[DFT-HSE06] F_O defect in a-In-Ga-Zn-O with a cation ratio of In:Ga:Zn = 2:1:2, oxygen position formerly bound to one gallium (1.90 Å) and two indium atoms (2.04, 2.11 Å) (remark: a learned potential made the glass; not checked against measurements; one site in one model): Fermi level, counted upwards from the conduction band minimum, at which the ion takes two electrons and parts into a neutral O vacancy and a distant ion (charge +1) = 0.50 eV
[HSE06 (relaxed in HSE06)] substitutional Cl at the O site in amorphous InGaZnO4 quenched at 3 K/ps, per-site values, averaged (remark: a learned potential made the glass; not checked against measurements; some of the neutral vacancies are shallow in r2SCAN, and may ionise in a larger cell): Fermi level, counted upwards from the conduction band minimum, at which the ion takes two electrons and parts into a neutral O vacancy and a distant ion (charge +1) = 0.46 eV
[DFT-HSE06] F_O defect in a-In-Ga-O (In/Ga = 3/1), oxygen position formerly bound to one gallium (1.82 Å) and two indium atoms (2.23, 2.24 Å) (remark: a learned potential made the glass; not checked against measurements; one site in one model): Fermi level, counted upwards from the conduction band minimum, at which the ion takes two electrons and parts into a neutral O vacancy and a distant ion (charge +1) = 0.98 eV
[HSE06 (relaxed in HSE06)] F_O defect in a-Ga-Zn-O (Ga/Zn = 1/5), parent site O, CN = 4: Ga (1.84 Å), Zn (1.96, 2.06, 2.15 Å) (remark: a learned potential made the glass; not checked against measurements; one site in one model): Fermi level, counted upwards from the conduction band minimum, at which the ion takes two electrons and parts into a neutral O vacancy and a distant ion (charge +1) = -0.05 eV
[HISS] Cl_O defect in a-In-Ga-Zn-O with a cation ratio of In:Ga:Zn = 1:3:6, in place of an O atom that had two Ga neighbors at 1.82 and 1.83 Å and one Zn neighbor at 1.98 Å (remark: a learned potential made the glass; not checked against measurements; one site in one model; includes a lasting rearrangement of the glass): Fermi level, counted upwards from the conduction band minimum, at which the ion takes two electrons and parts into a neutral O vacancy and a distant ion (charge +1) = -0.44 eV
[DFT-r2SCAN] Cl on O's site in amorphous In2O3, at an O site originally bonded to In at 2.05 Å, In at 2.11 Å, In at 2.20 Å, In at 2.23 Å (remark: a learned potential made the glass; not checked against measurements; one site in one model): Fermi level, counted upwards from the conduction band minimum, at which the ion takes two electrons and parts into a neutral O vacancy and a distant ion (charge +1) = 0.73 eV
[HISS] F_O defect in a-In-Zn-O (In/Zn = 1/1), O site originally coordinated by three Zn at 1.97, 1.98 and 2.02 Å and one In at 2.21 Å (remark: a learned potential made the glass; not checked against measurements; one site in one model): Fermi level, counted upwards from the conduction band minimum, at which the ion takes two electrons and parts into a neutral O vacancy and a distant ion (charge +1) = 1.00 eV
[HSE06 (relaxed in HSE06)] F on O's site in amorphous Ga-Zn oxide (Ga:Zn = 2:1), at an O site originally bonded to Ga at 1.86 Å, Ga at 1.92 Å, Ga at 2.02 Å (remark: a learned potential made the glass; not checked against measurements; one site in one model): Fermi level, counted upwards from the conduction band minimum, at which the ion takes two electrons and parts into a neutral O vacancy and a distant ion (charge +1) = 0.27 eV